{"formula": "P63mc BeO(11-20) on I4/mmm Sr4As2O(101), fit 2", "xc": "r2SCAN+rVV10 with HSE06 band edges", "barrier height for holes going from the film to the substrate [eV]": -4.98, "barrier height for electrons going from the substrate to the film [eV]": 2.87}
{"formula": "zinc-blende ZnTe(110)/cubic CsF(110), lattice match 3", "xc": "r2SCAN+rVV10 with HSE06 band edges", "barrier height for holes going from the film to the substrate [eV]": 4.96, "barrier height for electrons going from the substrate to the film [eV]": -0.348}